Computed values

At the one-shot HSE06 on r2SCAN+rVV10 orbitals and geometries level, a free-standing (001) slab of monoclinic (P21/c) Hf$_{0.5}$Zr$_{0.5}$O$_2$ with 6 cation layers (Hf and Zr in alternate planes, 2×1 cell, bare, doped with 1 Zn for Hf and 1 O vacancy per 53 Å² cell, dopants in the second cation layer at the face with the lower vacuum level before doping) (remark: the same calculation in r2SCAN+rVV10 missed its lab check) shows a segregation energy from the film center, negative if favorable of -0.735 eV per Zn.